First-principles data

compound  case  method  remark  core-level Zn 2p binding-energy shift (relative to its element's mean in the defect-free film) [eV]
a-InGaZnO$_4$ at a low density of 5.53 g/cm³  Zn atom (with a share of the trapped electrons; neighbours O at 1.94, 1.98 and 2.13 Å; nearest metal In at 2.52 Å; 2.7 Å from the defect) at an O vacancy holding one H (charge -1; as H on metal; the missing O was bonded to 1 In, 2 Ga and 1 Zn; nearest metals Ga at 1.8 Å, In at 2.5 Å, Ga at 2.5 Å, Zn at 2.7 Å and Zn at 2.9 Å)  HSE06 ΔSCF on r2SCAN geometries  not checked against measurements; a learned potential made the glass; it may ionize in a larger cell; metals trap two of the electrons, and in HSE06 such forms are almost never as stable as charge +1; includes a lasting rearrangement of the glass; without the cell's charged background, about 0.2 eV higher per unit of positive charge  -0.60